{"compound": "transformation of SiF3(SiH2PH2) plus H2O2 into SiF3(OSiH2PH2) plus H2O under aqueous conditions", "system": "undissociated molecules at 1 mol/L in pure water, no explicit solvent", "method": "ωB97M-V/C-PCM//B3LYP-D4", "remark": "checked against only a few measurements", "Gibbs energy of reaction at 25 °C [kJ/mol]": -538.8}
{"compound": "transformation of CH3C(O)OOH plus Si(OH)3(SiH2SiH3) into CH3COOH plus Si(OH)3(OSiH2SiH3) under aqueous conditions", "system": "undissociated molecules at 1 mol/L in pure water, no explicit solvent", "method": "PBE0-D3(BJ)/SMD//B3LYP-D4", "remark": "checked against only a few measurements", "Gibbs energy of reaction at 25 °C [kJ/mol]": -509.2}
{"compound": "the aqueous reaction SiF3(CH=CH2) + H2O → CH2(=CH2) + SiF3(OH)", "system": "undissociated molecules at 1 mol/L in pure water, no explicit solvent", "method": "DLPNO-CCSD(T)/CBS//B3LYP-D4 plus ωB97M-V/SMD solvation", "remark": "checked against only a few measurements", "Gibbs energy of reaction at 25 °C [kJ/mol]": -94.3}
{"compound": "aqueous reaction H3PO4 + Sc(OH)2(NHScCl2(H2O))(H2O) → ScCl2(OP(O)(OH)2)(H2O) + Sc(OH)2(NH2)(H2O)", "system": "undissociated molecules at 1 mol/L in pure water, no explicit solvent", "method": "DLPNO-CCSD(T)/CBS//B3LYP-D4 plus ωB97M-V/SMD solvation", "remark": "checked against only a few measurements", "Gibbs energy of reaction at 25 °C [kJ/mol]": -76.6}
{"compound": "transformation of H2O2 plus Al(OH)2(AsH2)(H2O) into H2O plus Al(OH)2(OAsH2)(H2O) under aqueous conditions", "system": "undissociated molecules at 1 mol/L in pure water, no explicit solvent", "method": "ωB97M-V/C-PCM//B3LYP-D4", "remark": "checked against only a few measurements", "Gibbs energy of reaction at 25 °C [kJ/mol]": -376.6}
{"compound": "transformation of H2O2 plus SiH2(OH)2 into H2O plus SiH(OH)3 under aqueous conditions", "system": "undissociated molecules at 1 mol/L in pure water, no explicit solvent", "method": "ωB97M-V/C-PCM//B3LYP-D4", "remark": "checked against only a few measurements", "Gibbs energy of reaction at 25 °C [kJ/mol]": -446.6}
{"compound": "transformation of Br2 plus GeH2(SiH3)2 into SiH3Br plus GeH2Br(SiH3) under aqueous conditions", "system": "undissociated molecules at 1 mol/L in pure water, no explicit solvent", "method": "ωB97M-V/SMD//B3LYP-D4", "remark": "checked against only a few measurements", "Gibbs energy of reaction at 25 °C [kJ/mol]": -256.5, "electronic energy of reaction [kJ/mol]": -256.3}
{"compound": "transformation of H2O2 plus Si(OH)3(SiH2F) into H2O plus Si(OH)3(OSiH2F) under aqueous conditions", "system": "undissociated molecules at 1 mol/L in pure water, no explicit solvent", "method": "ωB97M-V/SMD//B3LYP-D4", "remark": "checked against only a few measurements", "Gibbs energy of reaction at 25 °C [kJ/mol]": -582.2, "electronic energy of reaction [kJ/mol]": -600.5}
{"compound": "reaction H3PO4 + In(OH)2(OInCl2(H2O))(H2O) ⟶ P(O)(OH)2(OInCl2(H2O)) + In(OH)3(H2O) (aqueous)", "system": "undissociated molecules at 1 mol/L in pure water, no explicit solvent", "method": "PBE0-D3(BJ)/SMD//B3LYP-D4", "remark": "checked against only a few measurements", "Gibbs energy of reaction at 25 °C [kJ/mol]": 4.1}
{"compound": "transformation of Si(OH)3(SiH2CH3) plus HF into SiH3(CH3) plus SiF(OH)3 under aqueous conditions", "system": "undissociated molecules at 1 mol/L in pure water, no explicit solvent", "method": "LC-ωPBE-D3(BJ)/SMD//B3LYP-D4", "remark": "checked against only a few measurements; the continuum hydrates HF too weakly", "Gibbs energy of reaction at 25 °C [kJ/mol]": -151.9}
{"compound": "H2O + Hf(NH2)3(NHHf(NH2)3) → Hf(NH2)4 + Hf(OH)(NH2)3 (in water)", "system": "undissociated molecules at 1 mol/L in pure water, no explicit solvent", "method": "ωB97M-V/C-PCM//B3LYP-D4", "remark": "checked against only a few measurements", "Gibbs energy of reaction at 25 °C [kJ/mol]": -59.7}
{"compound": "the aqueous reaction H3PO4 + H8O7Si5 (SMILES O[Si]12O[SiH2]O[SiH](O[SiH2]O1)O[SiH2]O2) → H2O + H9O10PSi5 (SMILES O=P(O)(O)O[Si]12O[SiH2]O[SiH](O[SiH2]O1)O[SiH2]O2)", "system": "undissociated molecules at 1 mol/L in pure water, no explicit solvent", "method": "ωB97M-V/SMD//B3LYP-D4", "remark": "checked against only a few measurements", "Gibbs energy of reaction at 25 °C [kJ/mol]": 16.3, "electronic energy of reaction [kJ/mol]": -7.8}
{"compound": "aqueous reaction HOOCCOOH + Ti(OH)3(OTi(OH)3) → Ti(OH)3(OC(O)(C(O)(OH))) + Ti(OH)4", "system": "undissociated molecules at 1 mol/L in pure water, no explicit solvent", "method": "r2SCAN-D4/SMD//B3LYP-D4", "remark": "checked against only a few measurements", "Gibbs energy of reaction at 25 °C [kJ/mol]": 10.8}
{"compound": "transformation of S(O)2(OH)(OOH) plus SiH(OH)(GeH3)2 into H2SO4 plus SiH(OH)(GeH3)(OGeH3) under aqueous conditions", "system": "undissociated molecules at 1 mol/L in pure water, no explicit solvent", "method": "PBE0-D3(BJ)/SMD//B3LYP-D4", "remark": "checked against only a few measurements", "Gibbs energy of reaction at 25 °C [kJ/mol]": -455.3}